Computed values

GGA-PBE predicts that In substituting for Hf (site 2 of 2) in Hf2GeSiO8 (C2) (1 in 4) has a total spin magnetic moment of the cell of 1 Bohr magnetons and a maximum local spin moment of 0.079 Bohr magnetons.
GGA-PBE gives a N substitutional on O (site 1 of 2) in TiSiO$_4$ (C2, no. 5) (+0.5% biaxial strain in the (110) plane (cubic {100}), 25% N substitution) a total spin magnetic moment of the cell of 1 Bohr magnetons and a maximum local spin moment of 0.525 Bohr magnetons.